First-principles data

Within r2SCAN, LiHfPdIn (space group F-43m, no. 216) (temperature: 300) is found to have a max. principal κ_L (300 K, BTE, r2SCAN) of 11.61 W/(m·K), a Tr(κ_L)/3 of the isotopically pure material at 300 K (BTE, r2SCAN functional) of 12.03 W/(m·K), a r2SCAN BTE 4ph share of heat-carrying phonon scattering at T = 300 K of 13.9 %, a r2SCAN BTE mean free path Λ_50 at 50% thermal conductivity accumulation at 300 K of 32.5 nm, a r2SCAN-BTE κ_l ∥ a at 300 K of 11.61 W/(m·K) and a κ_lat,b (300 K, BTE, r2SCAN) of 11.61 W/(m·K). Ti2SeS (space group P-6m2, no. 187) was studied in r2SCAN, where its total magnetic moment per atom equals 0.00 Bohr magnetons per atom. Within Boltzmann equation in PET-OMat, on a structure that the potential relaxed and DFT didn't, Cu2HfO4 (space group I41/a) (temperature: 300) (remark: without scattering by spins) is found to have a MLIP-BTE κ_l ∥ b at 300 K of 9.47 W/(m·K) and a κ_L,c(300 K) from MLIP + phonon BTE of 7.32 W/(m·K). Y3Pd8Sb4 (space group Fm-3m, no. 225) was studied in r2SCAN, where its formation enthalpy equals -0.89 eV/atom.